Relaxed structures from a DFT study of these cases:
- an As vacancy with added H near the interface of Al2O3 on Ga-terminated GaAs(001)
- an As vacancy near the interface of Al2O3 on Ga-terminated GaAs(001)

They can include metastable forms and reference structures, such as a clean host or a free molecule. Learned potentials proposed many of the starting structures, and made any amorphous part.

A periodic cell (Al56As47Ga56H3O95, charge -2), relaxed in r2SCAN:
257
Lattice="11.3358 0 0 0 11.3358 0 -0.0466 0.1965 31.2178" pbc="T T T"
Ga 8.666 8.712 0.164
Ga 2.577 8.839 0.235
Ga 8.167 2.757 0.273
O 1.717 4.081 0.254
Ga 5.801 5.519 0.336
Ga 0.133 11.27 0.318
Ga 5.269 0.487 0.487
Ga 2.864 2.913 0.986
As 9.82 4.305 1.383
As 1.266 7.167 1.47
As 7.071 7.28 1.489
As 4.108 10.07 1.701
As 9.897 10.071 1.738
As 1.342 1.341 1.916
As 6.963 1.47 1.877
As 4.368 4.454 1.953
Ga 8.466 5.751 2.928
Ga 11.223 2.974 2.998
Ga 2.697 5.857 3.047
Ga 5.615 8.621 3.009
Ga 11.301 8.544 3.058
Ga 8.45 0.054 3.204
Ga 5.699 2.979 3.339
Ga 2.788 11.355 3.304
As 1.329 4.359 4.446
As 9.855 7.134 4.445
As 9.847 1.572 4.505
As 4.17 7.241 4.459
As 7.001 9.969 4.532
As 4.201 1.519 4.613
As 7.137 4.445 4.569
As 1.327 9.931 4.586
Ga 11.256 0.104 5.923
Ga 2.732 2.954 5.949
Ga 5.598 5.821 5.907
Ga 11.271 5.752 5.916
Ga 8.45 8.548 5.92
Ga 5.624 0.09 5.994
Ga 8.476 2.96 5.986
Ga 2.794 8.586 5.988
As 4.19 4.379 7.311
As 1.355 7.162 7.346
As 9.851 10.006 7.322
As 1.328 1.509 7.352
As 7.044 1.529 7.362
As 9.886 4.355 7.382
As 7.016 7.189 7.362
As 4.194 10.019 7.385
Ga 2.749 0.089 8.794
Ga 8.457 0.091 8.778
Ga 11.247 2.899 8.815
Ga 5.591 2.951 8.76
Ga 2.785 5.77 8.77
Ga 8.435 5.758 8.789
Ga 5.641 8.636 8.812
Ga 11.286 8.604 8.772
As 1.365 4.335 10.144
As 4.192 1.507 10.151
As 9.836 1.481 10.233
As 7.019 4.335 10.191
As 4.186 7.218 10.17
As 9.853 7.196 10.167
As 1.334 10.017 10.223
As 7.067 10.042 10.209
Ga 11.289 5.762 11.549
Ga 5.683 0.191 11.623
Ga 2.749 2.898 11.554
Ga 5.623 5.82 11.572
Ga 8.318 2.821 11.677
Ga 2.787 8.612 11.653
Ga 8.555 8.681 11.662
Ga 11.186 11.346 11.718
As 9.873 4.301 12.904
As 4.148 4.373 12.883
As 1.344 1.514 13.005
As 1.342 7.139 13.014
As 7.027 7.266 12.967
As 4.277 10.054 12.982
As 7.076 1.375 13.211
As 9.736 10.107 13.237
Ga 5.555 2.961 14.242
Ga 8.501 5.797 14.229
Ga 2.869 0.149 14.371
Ga 11.219 2.918 14.433
Ga 2.74 5.652 14.379
Ga 11.29 8.638 14.397
Ga 5.721 8.732 14.516
As 9.793 1.297 15.647
As 7.022 4.433 15.587
As 4.197 7.086 15.655
As 4.031 1.783 15.834
As 9.853 7.104 15.783
As 1.615 9.946 15.762
As 1.291 4.345 15.923
Ga 7.017 9.918 16.304
Ga 8.664 3.101 16.677
Ga 0.221 0.213 16.932
Ga 5.822 0.623 16.942
Ga 5.742 5.881 17.07
Ga 0.108 6.037 17.29
Ga 2.841 8.247 17.279
Ga 8.414 8.234 17.417
Ga 2.333 2.778 17.526
O 6.707 7.308 17.907
O 1.078 7.626 17.877
H 3.588 0.134 18.083
H 5.024 4.959 18.141
O 1.369 1.231 18.172
O 6.142 1.834 18.384
O 8.589 3.588 18.43
O 11.084 10.501 18.409
O 4.432 11.134 18.419
O 4.158 8.369 18.656
O 9.733 8.003 18.836
O 11.161 5.045 18.871
Al 0.15 8.824 18.861
O 2.756 3.833 19.048
O 1.945 9.931 19.427
Al 7.401 2.504 19.493
Al 5.986 7.693 19.543
Al 0.972 11.411 19.577
Al 5.3 0.738 19.712
Al 9.912 3.856 19.701
Al 3.585 9.532 19.866
Al 1.257 4.718 20.02
Al 4.374 3.781 20.059
O 6.3 3.836 20.168
O 6.918 0.534 20.303
O 8.981 2.321 20.35
O 0.246 3.117 20.324
O 1.93 6.47 20.314
O 7.557 6.963 20.288
O 5.204 6.284 20.389
O 4.363 2.044 20.543
Al 9.097 7.708 20.5
O 6.121 9.201 20.53
O 0.036 8.579 20.664
Al 7.078 5.354 20.813
O 10.857 11.337 20.788
O 8.982 4.898 20.871
O 1.838 0.926 21.029
Al 3.567 6.57 21.029
O 4.272 10.863 20.963
O 8.806 9.353 21.107
O 3.693 8.37 21.238
Al 7.356 10.421 21.224
O 3.4 4.642 21.291
Al 9.67 1.159 21.368
Al 0.627 7.03 21.441
Al 3.482 0.967 21.637
O 0.298 5.242 21.625
Al 10.442 9.826 21.6
Al 0.885 2.25 21.701
O 9.946 7.115 22.061
Al 5.032 9.237 22.163
O 8.572 0.218 22.266
Al 9.961 5.255 22.376
O 10.732 1.87 22.628
O 6.786 5.276 22.572
O 2.064 2.901 22.837
O 3.547 6.493 22.946
O 6.46 10.304 22.86
Al 3.033 4.504 23.038
O 1.075 7.652 23.05
O 6.006 7.87 23.058
O 6.675 2.133 23.243
O 3.99 0.839 23.338
O 9.01 3.872 23.34
O 10.772 9.716 23.338
Al 5.397 6.185 23.35
Al 7.218 3.824 23.503
O 3.721 9.421 23.571
O 4.676 4.349 23.658
Al 7.645 0.359 23.759
Al 10.665 7.607 23.821
Al 2.688 7.905 23.761
Al 9.833 2.481 24.022
O 10.647 5.814 24.024
Al 7.105 8.891 24.076
Al 5.305 1.645 24.211
O 1.5 0.741 24.254
Al 3.073 10.914 24.405
Al 0.385 10.725 24.469
Al 1.539 2.643 24.602
O 2.075 4.493 24.6
O 8.223 10.207 24.597
O 8.787 7.822 24.679
O 8.749 1.413 24.854
O 11.155 3.107 24.982
O 1.759 9.748 25.022
O 5.294 6.283 25.108
O 6.393 0.529 25.19
O 6.823 4.209 25.176
Al 5.013 4.45 25.436
Al 10.887 4.827 25.41
O 4.656 2.64 25.496
O 2.364 7.225 25.481
Al 9.489 9.399 25.483
O 11.031 8.177 25.571
O 6.098 8.97 25.626
O 10.608 10.803 25.822
O 3.972 11.411 25.889
Al 2.27 5.504 26.041
Al 1.348 8.499 26.208
O 9.404 5.147 26.343
Al 5.856 7.349 26.348
Al 5.631 10.549 26.343
Al 7.775 1.177 26.412
O 2.019 2.323 26.371
Al 8.974 7.122 26.494
Al 3.684 1.728 26.582
Al 7.615 4.589 26.716
O 3.766 4.873 26.69
O 0.639 5.265 26.755
O 7.35 6.527 26.821
O 7.926 2.8 27.058
O 8.89 8.935 27.09
O 6.671 0.175 27.598
O 4.621 7.254 27.602
Al 10.532 11.102 27.55
O 9.068 0.696 27.809
Al 0.863 2.318 27.766
O 6.066 4.547 27.812
O 2.082 9.038 27.752
O 4.81 9.869 27.826
O 0.695 0.574 28.019
O 10.678 3.179 27.997
O 9.948 6.937 27.998
Al 10.412 5.198 28.101
O 4.345 1.691 28.196
Al 4.524 5.558 28.284
Al 9.02 2.67 28.44
Al 3.74 8.563 28.382
O 11.006 9.722 28.518
O 8.645 4.534 28.765
Al 9.657 8.566 28.762
Al 4.835 11.336 28.759
Al 1.421 10.373 28.916
O 1.865 2.86 29.112
O 3.064 5.396 29.168
Al 7.697 11.471 29.207
Al 6.97 4.882 29.3
O 3.022 11.313 29.285
Al 3.14 1.74 29.523
O 0.114 5.37 29.582
O 5.711 6.066 29.74
O 8.419 9.854 29.707
Al 1.721 4.591 29.802
O 8.288 1.861 29.883
O 3.517 8.508 30.061
O 6.012 11.468 30.073
H 10.78 0.973 30.398
O 9.787 7.742 30.468
O 1.177 10.16 30.701
O 6.903 4.232 30.928
O 3.948 1.992 31.043
Ga 10.863 6.277 31.143

A periodic cell (Al56As47Ga56H3O95, charge +4), relaxed in HSE06:
257
Lattice="11.3358 0 0 0 11.3358 0 -0.0466 0.1965 31.2178" pbc="T T T"
Ga 8.632 8.71 0.166
Ga 2.582 8.837 0.221
Ga 8.165 2.752 0.291
Ga 0.105 11.276 0.293
Ga 5.262 0.493 0.427
Ga 5.693 5.45 0.406
Ga 2.94 3.021 0.833
As 9.799 4.321 1.401
As 7.005 7.278 1.446
As 1.258 7.171 1.471
As 4.086 10.105 1.674
As 9.876 10.079 1.73
As 1.34 1.48 1.771
As 6.936 1.461 1.87
As 4.353 4.425 2.091
Ga 8.42 5.78 2.882
Ga 11.209 3.004 2.973
Ga 2.66 5.874 3.05
Ga 5.581 8.64 2.957
Ga 11.28 8.559 3.022
Ga 2.745 0.115 3.189
Ga 8.432 0.06 3.173
Ga 5.714 2.939 3.375
As 9.819 7.156 4.415
As 4.142 7.271 4.44
As 9.832 1.592 4.476
As 1.296 4.378 4.453
As 1.305 10.001 4.506
As 6.97 9.978 4.502
As 4.163 1.519 4.606
As 7.131 4.468 4.557
Ga 5.565 5.831 5.843
Ga 5.593 0.085 5.935
Ga 11.239 0.131 5.857
Ga 2.708 2.975 5.904
Ga 8.474 2.995 5.936
Ga 11.231 5.785 5.864
Ga 2.751 8.641 5.9
Ga 8.414 8.562 5.857
As 1.304 1.53 7.327
As 7.015 1.554 7.304
As 4.16 4.4 7.285
As 1.322 7.208 7.299
As 6.977 7.202 7.323
As 4.151 10.037 7.348
As 9.826 10.024 7.267
As 9.862 4.394 7.365
Ga 2.73 0.117 8.722
Ga 8.441 0.123 8.661
Ga 11.245 2.949 8.736
Ga 5.561 2.956 8.675
Ga 2.745 5.801 8.688
Ga 8.408 5.802 8.717
Ga 5.562 8.619 8.715
Ga 11.239 8.629 8.691
As 4.15 1.541 10.133
As 1.332 4.386 10.112
As 6.985 4.361 10.123
As 7.014 10.057 10.085
As 9.825 1.503 10.157
As 4.131 7.231 10.156
As 9.822 7.233 10.153
As 1.309 10.03 10.173
Ga 5.604 0.103 11.462
Ga 2.702 2.948 11.494
Ga 8.393 2.933 11.509
Ga 5.583 5.81 11.481
Ga 11.256 5.792 11.505
Ga 8.4 8.687 11.507
Ga 11.265 0.133 11.578
Ga 2.673 8.583 11.593
As 9.868 4.315 12.892
As 4.099 4.417 12.85
As 7.064 7.204 12.937
As 4.192 10.072 12.943
As 1.326 1.581 13.022
As 6.893 1.551 12.995
As 9.819 10.034 13.045
As 1.242 7.159 13.068
Ga 5.282 8.285 14.113
Ga 8.667 0.467 14.192
Ga 2.811 0.165 14.343
Ga 5.455 3.075 14.284
Ga 8.543 5.766 14.267
Ga 11.236 3.017 14.437
Ga 2.686 5.651 14.376
Ga 11.206 8.623 14.513
As 6.958 4.479 15.558
As 1.455 10.062 15.709
As 3.864 1.91 15.839
As 4.072 7.076 15.805
As 9.818 7.02 15.9
As 9.791 1.654 15.987
As 1.323 4.314 15.978
Ga 0.073 0.154 17.043
Ga 5.726 1.294 17.049
Ga 8.269 3.282 17.131
Ga 5.6 5.724 17.125
Ga 2.632 8.482 17.171
H 5.045 10.252 17.316
Ga 0.255 6.018 17.374
O 5.739 10.846 17.657
Ga 2.158 2.813 17.767
O 1.038 7.697 17.879
O 6.977 2.15 18.031
Ga 8.633 6.565 17.972
H 4.885 4.68 18.057
O 6.765 6.877 18.094
O 1.201 1.222 18.219
O 8.937 4.572 18.31
O 3.944 8.952 18.389
O 10.935 10.4 18.427
O 0.097 5.085 18.978
Al 0.097 8.776 19
O 2.768 3.917 19.108
O 9.753 7.59 19.054
Al 5.657 10.616 19.419
O 1.642 9.822 19.626
Al 10.092 3.985 19.709
Al 6.197 7.418 19.731
Al 0.904 11.438 19.666
Al 7.081 2.192 19.851
Al 3.271 9.409 19.931
O 6.835 0.4 20.102
O 8.906 2.355 20.067
O 6.397 9.176 20.057
O 6.45 3.852 20.205
Al 4.399 3.978 20.184
Al 1.441 4.786 20.233
O 4.998 6.187 20.273
O 4.163 10.913 20.285
O 0.257 3.106 20.403
O 1.925 6.735 20.424
O 4.542 2.261 20.505
O 7.648 6.795 20.534
Al 9.208 7.661 20.761
O 11.171 8.537 20.793
O 10.804 11.391 20.779
O 1.921 0.96 20.976
O 9.201 4.791 21.029
Al 7.437 5.099 21.005
Al 3.519 6.63 21.169
O 3.974 8.431 21.204
Al 3.689 0.99 21.3
Al 9.658 1.311 21.266
O 3.144 4.729 21.339
O 8.805 9.309 21.256
Al 7.446 10.426 21.26
Al 0.6 7.062 21.596
O 0.426 5.261 21.743
Al 10.415 9.922 21.708
Al 0.932 2.207 21.776
O 8.498 0.335 22.135
O 9.977 7.001 22.265
Al 5.025 9.066 22.539
O 10.698 1.879 22.602
Al 10.116 5.142 22.56
O 6.842 5.154 22.647
O 6.333 10.285 22.637
O 1.991 2.951 22.942
O 3.554 6.597 23.009
O 4.025 0.641 23.058
O 6.137 7.762 23.072
O 6.67 2.057 23.221
Al 2.9 4.536 23.171
O 1.054 7.652 23.192
O 9.04 3.795 23.431
Al 5.415 6.081 23.394
O 10.817 9.849 23.377
Al 7.257 3.706 23.613
O 4.615 4.402 23.569
O 3.702 9.298 23.686
Al 7.681 0.318 23.753
Al 10.691 7.461 23.991
Al 2.616 7.84 24.028
Al 5.259 1.438 24.102
Al 9.867 2.389 24.081
O 10.743 5.691 24.164
Al 7.279 8.622 24.205
O 1.547 0.708 24.259
Al 3.046 10.893 24.336
O 8.276 10.07 24.401
Al 0.421 10.722 24.565
Al 1.566 2.663 24.704
O 8.823 7.707 24.739
O 2.069 4.503 24.793
O 8.753 1.313 24.855
O 6.421 0.405 25.112
O 11.156 3.002 25.063
O 5.303 6.234 25.117
O 1.775 9.681 25.065
O 6.775 4.118 25.222
O 4.552 2.541 25.261
Al 4.982 4.348 25.35
Al 9.521 9.382 25.513
Al 10.888 4.7 25.56
O 11.026 8.181 25.628
O 6.154 8.883 25.61
O 2.312 7.154 25.692
O 4.026 11.395 25.742
O 10.597 10.798 25.876
Al 1.32 8.492 26.335
Al 5.636 10.479 26.308
Al 7.765 1.125 26.438
O 2.016 2.25 26.417
O 9.366 5.099 26.396
Al 5.856 7.281 26.377
Al 3.697 1.693 26.507
Al 2.28 5.433 26.465
Al 8.955 7.067 26.579
O 3.879 4.68 26.66
Al 7.58 4.539 26.78
O 7.335 6.476 26.841
O 0.557 5.116 26.92
O 7.918 2.745 27.053
O 8.867 8.895 27.082
O 6.654 11.45 27.546
O 4.653 7.219 27.626
Al 10.515 11.094 27.615
O 9.025 0.648 27.839
Al 0.835 2.302 27.803
O 6.066 4.505 27.842
O 2.076 9.052 27.823
O 4.758 9.84 27.759
O 0.673 0.565 28.074
O 4.358 1.648 28.11
O 10.627 3.111 28.066
O 9.915 6.904 28.061
Al 10.328 5.142 28.181
Al 4.473 5.501 28.208
O 2.665 5.641 28.436
Al 3.73 8.519 28.395
Al 8.969 2.63 28.474
O 10.997 9.688 28.524
Al 4.809 11.296 28.718
O 8.563 4.485 28.793
Al 9.64 8.554 28.795
Al 1.421 10.386 28.946
O 1.905 2.92 29.067
Al 7.671 11.432 29.203
O 3.026 11.331 29.28
Al 6.864 4.796 29.36
Al 3.167 1.761 29.458
Al 1.707 4.719 29.566
O 0.026 5.306 29.661
O 8.396 9.821 29.702
O 5.384 5.775 29.801
O 8.234 1.838 29.909
O 5.988 11.431 30.027
O 3.548 8.476 30.078
H 10.707 0.931 30.362
O 9.772 7.745 30.503
O 1.182 10.171 30.717
O 3.996 2.029 30.967
O 6.927 4.282 31.02
O 2.245 4.624 31.16
Ga 10.832 6.296 31.173

A periodic cell (Al56As47Ga56H3O95, charge +2), relaxed in HSE06:
257
Lattice="11.3358 0 0 0 11.3358 0 -0.0466 0.1965 31.2178" pbc="T T T"
Ga 8.636 8.721 0.165
Ga 2.582 8.845 0.214
Ga 8.159 2.771 0.293
Ga 0.108 11.29 0.294
Ga 5.256 0.508 0.43
Ga 5.69 5.472 0.395
Ga 2.935 3.038 0.829
As 9.793 4.342 1.405
As 7 7.298 1.45
As 1.251 7.192 1.474
As 4.077 10.123 1.675
As 9.871 10.101 1.731
As 1.334 1.502 1.775
As 6.926 1.486 1.874
As 4.345 4.45 2.084
Ga 8.416 5.805 2.901
Ga 11.205 3.028 2.991
Ga 11.276 8.583 3.039
Ga 5.577 8.667 2.974
Ga 2.656 5.9 3.067
Ga 2.74 0.139 3.203
Ga 8.424 0.088 3.187
Ga 5.703 2.969 3.388
As 9.811 7.187 4.431
As 9.822 1.624 4.489
As 1.286 4.41 4.468
As 4.133 7.305 4.454
As 1.297 10.031 4.522
As 6.957 10.014 4.518
As 4.154 1.548 4.62
As 7.121 4.497 4.571
Ga 11.23 0.166 5.886
Ga 2.7 3.007 5.933
Ga 11.222 5.818 5.9
Ga 5.56 5.871 5.873
Ga 8.408 8.604 5.885
Ga 2.745 8.676 5.934
Ga 5.576 0.119 5.978
Ga 8.466 3.03 5.968
As 1.291 1.569 7.349
As 7.01 1.588 7.33
As 4.151 4.441 7.3
As 1.31 7.251 7.326
As 6.964 7.256 7.341
As 9.817 10.066 7.291
As 9.848 4.435 7.397
As 4.125 10.076 7.393
Ga 8.434 0.16 8.715
Ga 5.556 3.004 8.706
Ga 2.737 5.842 8.724
Ga 11.234 8.681 8.741
Ga 2.691 0.158 8.79
Ga 11.23 2.979 8.782
Ga 8.396 5.868 8.755
Ga 5.557 8.668 8.77
As 4.147 1.587 10.146
As 1.322 4.427 10.136
As 6.982 4.419 10.133
As 7.007 10.103 10.136
As 9.816 1.542 10.202
As 4.114 7.273 10.19
As 9.806 7.303 10.19
As 1.242 10.1 10.253
Ga 5.634 0.207 11.52
Ga 2.694 2.98 11.525
Ga 8.376 2.985 11.541
Ga 5.562 5.828 11.522
Ga 11.247 5.85 11.532
Ga 2.661 8.654 11.629
Ga 8.418 8.772 11.604
Ga 11.155 0.161 11.744
As 4.088 4.436 12.891
As 9.884 4.359 12.899
As 7.059 7.232 12.942
As 4.184 10.156 12.949
As 6.933 1.655 12.998
As 1.35 1.605 13.05
As 1.22 7.235 13.081
As 9.628 10.17 13.254
Ga 5.288 8.363 14.085
Ga 5.387 3.027 14.343
Ga 8.513 5.764 14.28
Ga 2.876 0.268 14.439
Ga 11.298 3.079 14.443
Ga 2.686 5.718 14.371
Ga 11.141 8.697 14.517
Ga 8.185 0.392 14.705
As 6.951 4.461 15.562
As 1.458 10.088 15.694
As 4.103 7.137 15.768
As 9.892 1.748 15.919
As 9.856 6.984 15.888
As 4.178 1.661 16.023
As 1.451 4.309 15.974
Ga 6.454 0.719 16.542
Ga 0.089 0.209 17.02
Ga 8.317 3.244 17.094
Ga 5.617 5.762 17.091
Ga 2.623 8.49 17.147
Ga 0.311 5.974 17.339
H 5.215 9.968 17.316
Ga 2.397 2.688 17.658
O 5.856 10.6 17.675
O 7.107 1.989 17.893
Ga 8.648 6.553 17.938
O 1.033 7.685 17.859
H 4.841 4.808 18.061
O 6.782 6.912 18.087
O 1.271 1.201 18.211
O 8.918 4.572 18.318
O 3.927 8.853 18.416
O 10.949 10.421 18.408
O 0.099 5.07 18.965
O 9.746 7.613 19.03
Al 0.08 8.771 18.958
O 2.81 3.835 19.076
Al 5.646 10.609 19.406
O 1.628 9.799 19.617
Al 0.897 11.416 19.626
Al 7.154 2.132 19.671
Al 10.096 3.965 19.672
Al 6.223 7.418 19.732
Al 3.25 9.373 19.921
O 8.948 2.32 20.026
O 6.834 0.378 20.104
O 6.447 3.766 20.107
O 6.357 9.17 20.148
Al 4.363 3.868 20.163
Al 1.443 4.728 20.191
O 5.053 6.212 20.338
O 4.153 10.871 20.294
O 0.276 3.097 20.398
O 1.925 6.697 20.393
O 7.672 6.76 20.514
O 4.488 2.223 20.64
Al 9.213 7.649 20.734
O 11.17 8.514 20.774
O 10.794 11.367 20.771
Al 7.418 5.041 20.923
O 1.89 0.898 21.003
O 9.194 4.74 21.015
Al 3.518 6.598 21.134
O 3.897 8.412 21.233
Al 3.65 0.921 21.325
Al 9.651 1.284 21.251
O 3.142 4.702 21.299
O 8.802 9.29 21.269
Al 7.432 10.403 21.267
Al 0.608 7.034 21.562
O 0.434 5.238 21.737
Al 10.427 9.894 21.688
Al 0.929 2.184 21.759
O 8.481 0.329 22.137
O 9.974 6.98 22.24
Al 10.112 5.128 22.528
Al 5.002 9.022 22.511
O 10.691 1.859 22.593
O 6.827 5.094 22.582
O 6.374 10.191 22.71
O 1.983 2.933 22.932
O 3.526 6.538 22.988
O 6.117 7.721 23.043
O 4.027 0.57 23.081
Al 2.893 4.524 23.13
O 6.674 2.024 23.236
O 1.047 7.637 23.17
Al 5.417 6.042 23.334
O 9.037 3.789 23.432
O 10.812 9.829 23.369
O 4.609 4.364 23.536
Al 7.254 3.684 23.581
O 3.705 9.251 23.705
Al 7.689 0.351 23.761
Al 10.675 7.461 23.957
Al 2.616 7.789 23.994
Al 5.248 1.421 24.094
Al 9.874 2.39 24.067
O 10.725 5.689 24.149
Al 7.243 8.708 24.113
O 1.551 0.699 24.265
Al 3.046 10.853 24.348
O 8.281 10.115 24.424
Al 0.415 10.718 24.548
Al 1.57 2.652 24.688
O 8.809 7.745 24.698
O 2.077 4.49 24.777
O 8.758 1.335 24.869
O 6.417 0.414 25.129
O 11.161 2.999 25.055
O 5.285 6.211 25.068
O 1.76 9.678 25.063
O 4.529 2.525 25.245
O 6.761 4.101 25.194
Al 4.963 4.336 25.309
Al 10.882 4.7 25.541
Al 9.512 9.381 25.49
O 11.013 8.158 25.617
O 6.143 8.893 25.57
O 2.306 7.138 25.673
O 4.018 11.373 25.759
O 10.598 10.79 25.866
Al 5.848 7.278 26.308
Al 1.312 8.477 26.311
Al 5.638 10.473 26.303
Al 7.757 1.131 26.437
O 2.011 2.248 26.413
O 9.36 5.091 26.386
Al 2.282 5.419 26.438
Al 3.687 1.679 26.5
Al 8.949 7.08 26.542
O 3.886 4.672 26.644
Al 7.567 4.543 26.742
O 7.329 6.476 26.785
O 0.555 5.113 26.904
O 7.905 2.753 27.059
O 8.863 8.901 27.07
O 4.658 7.223 27.584
Al 10.507 11.088 27.601
O 6.645 11.455 27.556
O 9.021 0.65 27.834
Al 0.828 2.3 27.792
O 6.077 4.52 27.834
O 2.072 9.045 27.804
O 4.769 9.834 27.763
O 9.893 6.905 28.042
O 0.665 0.562 28.065
O 4.358 1.655 28.102
O 10.623 3.111 28.06
Al 10.319 5.147 28.168
Al 4.484 5.51 28.181
O 2.674 5.641 28.416
Al 3.73 8.514 28.375
Al 8.964 2.642 28.474
O 10.991 9.687 28.518
Al 4.818 11.302 28.708
O 8.575 4.492 28.808
Al 9.629 8.554 28.78
Al 1.418 10.382 28.932
O 1.899 2.921 29.054
Al 7.669 11.441 29.203
O 3.025 11.333 29.26
Al 3.164 1.763 29.447
Al 6.872 4.814 29.351
Al 1.707 4.726 29.545
O 0.028 5.322 29.643
O 8.391 9.828 29.696
O 5.392 5.801 29.783
O 8.232 1.845 29.908
O 5.985 11.443 30.03
O 3.533 8.475 30.059
H 10.714 0.942 30.356
O 9.766 7.75 30.491
O 1.183 10.184 30.706
O 3.985 2.038 30.959
O 6.916 4.294 31.01
O 2.245 4.633 31.138
Ga 10.833 6.303 31.168
